Computed values

With PBE, we obtain for Ti4AlC3 in P63/mmc a density of 4.355 g/cm³, a mean distance to the nearest neighbour of 2.202 Å, a lattice constant a of 3.082 Å, a lattice constant c of 23.60 Å and a mean distance from the Ti site to its first shell of neighbours of 2.149 Å.

Calculations on HfVSe4 in P4/mmm with PBE yield a density of 6.886 g/cm³, a mean distance to the nearest neighbour of 2.756 Å, a lattice constant a of 4.537 Å, a lattice constant c of 6.387 Å and a mean distance from the V site to its 4 nearest neighbours of 2.746 Å.

Calculations on ordered Mg0.125Cd0.875O in P3m1 with PBEsol yield a density of 6.245 g/cm³, a mean distance to the nearest neighbour of 2.143 Å, a lattice constant a of 3.560 Å, a lattice constant c of 22.75 Å and a mean distance from the Cd site to its 4 nearest neighbours of 2.180 Å.

Calculations on RuGe in Pm-3m with PBEsol yield a density of 10.68 g/cm³, a mean distance to the nearest neighbour of 2.598 Å, a lattice constant a of 3.000 Å and a mean distance from the Ge site to its 8 nearest neighbours of 2.598 Å.

With PBEsol, we obtain for ZnCrSi in C2 a density of 6.433 g/cm³, a mean distance to the nearest neighbour of 2.413 Å, a lattice constant a of 4.575 Å, a lattice constant b of 7.863 Å, a lattice constant c of 6.265 Å and a β of the conventional cell of 91.40 °.

Calculations on W2IrNi in Pmmm with PBE yield a density of 17.84 g/cm³, a mean distance to the nearest neighbour of 2.665 Å, a lattice constant a of 2.740 Å, a lattice constant b of 3.899 Å, a lattice constant c of 5.388 Å and a mean distance from the Ir site to its 12 nearest neighbours of 2.740 Å.

With PBE, we obtain for BaPbSn2O6 in P42/mcm a density of 7.832 g/cm³, a mean distance to the nearest neighbour of 2.222 Å, a lattice constant a of 5.846 Å and a lattice constant c of 8.410 Å.

With r2SCAN, we obtain for Al2Pt in I4/mcm a density of 8.595 g/cm³, a mean distance to the nearest neighbour of 2.623 Å, a lattice constant a of 6.039 Å, a lattice constant c of 5.277 Å and a mean distance from the Pt site to its 10 nearest neighbours of 2.626 Å. Measurements on Al2Pt (Fm-3m) find a density of 7.963 g/cm³ (X-ray).

With PBEsol, we obtain for GaBNP in P3m1 a density of 4.452 g/cm³, a mean distance to the nearest neighbour of 1.773 Å, a lattice constant a of 3.179 Å, a lattice constant c of 5.350 Å and a mean distance from the Ga site to its 3 nearest neighbours of 1.963 Å.

Calculations on Zn2HgSeTe2 in I-4m2 with PBEsol yield a density of 6.567 g/cm³, a mean distance to the nearest neighbour of 2.590 Å, a lattice constant a of 4.295 Å, a lattice constant c of 18.24 Å and a mean distance from the Zn site to its 4 nearest neighbours of 2.562 Å.

Calculations on Zr4GeSi7 in C2 with PBEsol yield a density of 5.352 g/cm³, a mean distance to the nearest neighbour of 2.644 Å, a lattice constant a of 5.083 Å, a lattice constant b of 8.641 Å, a lattice constant c of 8.959 Å and a β of the conventional cell of 90.00 °.

With PBE+D3(BJ), we obtain for CuGaSeTe in P-3m1 a density of 5.713 g/cm³, a mean distance to the nearest neighbour of 2.441 Å, a lattice constant a of 3.893 Å, a lattice constant c of 15.05 Å and a mean distance from the Cu site to its 4 nearest neighbours of 2.451 Å.

With r2SCAN, we obtain for Ac2ZnSn in Fm-3m (+1% biaxial strain in the (001) plane) a density of 8.111 g/cm³, a mean distance to the nearest neighbour of 3.488 Å, a shortest distance from Sn to its first shell of neighbours of 3.488 Å, a longest distance from Sn to its first shell of neighbours of 3.488 Å and a strain normal to the (001) plane of -1.193 %.

Calculations on CsScNb2O7 in P4/mmm with PBEsol yield a density of 4.851 g/cm³, a mean distance to the nearest neighbour of 2.079 Å, a lattice constant a of 3.827 Å, a lattice constant c of 11.12 Å and a mean distance from the Sc site to its 12 nearest neighbours of 2.579 Å.

With r2SCAN+rVV10, we obtain for HfGeNb2O8 in Pmm2 a density of 7.338 g/cm³, a mean distance to the nearest neighbour of 1.985 Å, a lattice constant a of 3.477 Å, a lattice constant b of 3.530 Å, a lattice constant c of 10.42 Å and a mean distance from the Nb site to its 4 nearest neighbours of 1.989 Å.

With PBE+D3(BJ), we obtain for SnPtS2Se2 in P2/m a density of 6.869 g/cm³, a mean distance to the nearest neighbour of 2.478 Å, a lattice constant a of 5.417 Å, a lattice constant b of 3.736 Å, a lattice constant c of 6.403 Å and a β of the conventional cell of 91.17 °.

With PBE, we obtain for GeZn5O6 in P3m1 a density of 5.255 g/cm³, a mean distance to the nearest neighbour of 2.014 Å, a lattice constant a of 3.304 Å, a lattice constant c of 16.56 Å and a mean distance from the Ge site to its 4 nearest neighbours of 2.224 Å.

With PBEsol, we obtain for CaCH2Se3Cl in C2/m a density of 3.344 g/cm³, a mean distance to the nearest neighbour of 1.829 Å, a lattice constant a of 11.20 Å, a lattice constant b of 9.379 Å, a lattice constant c of 7.672 Å and a β of the conventional cell of 126.4 °.

Calculations on NiFe in Pm-3m with LDA yield a density of 8.969 g/cm³, a mean distance to the nearest neighbour of 2.397 Å, a lattice constant a of 2.768 Å and a mean distance from the Ni site to its 8 nearest neighbours of 2.397 Å. In experiments on NiFe (tetrataenite, P4/mmm), the density is 8.275 g/cm³ (calculated from cell).

With PBE+D3(BJ), we obtain for NiZnNBr in R3m (remark: not the ground state) a density of 6.559 g/cm³, a mean distance to the nearest neighbour of 2.228 Å, a lattice constant a of 3.296 Å, a lattice constant c of 17.60 Å and a mean distance from the Ni site to its 3 nearest neighbours of 2.185 Å.

Calculations on GaAlNAs in I-4m2 with PBE yield a density of 4.645 g/cm³, a mean distance to the nearest neighbour of 2.117 Å, a lattice constant a of 7.207 Å and a lattice constant c of 10.22 Å.

With PBEsol, we obtain for ordered Sc0.6Ga0.4N in Immm a density of 5.460 g/cm³, a mean distance to the nearest neighbour of 2.148 Å, a lattice constant a of 3.094 Å, a lattice constant b of 4.442 Å, a lattice constant c of 15.24 Å and a mean distance from the Ga site to its 6 nearest neighbours of 2.155 Å.

With PBE, we obtain for InAu2Sb2 in I4/mmm a density of 9.363 g/cm³, a mean distance to the nearest neighbour of 2.977 Å, a lattice constant a of 4.677 Å, a lattice constant c of 12.20 Å and a mean distance from the In site to its 16 nearest neighbours of 3.733 Å.

With PBEsol, we obtain for Al4Ga3P5As2 in R3m a density of 3.509 g/cm³, a mean distance to the nearest neighbour of 2.379 Å, a lattice constant a of 3.904 Å, a lattice constant c of 66.89 Å and a mean distance from the Al site to its 4 nearest neighbours of 2.379 Å.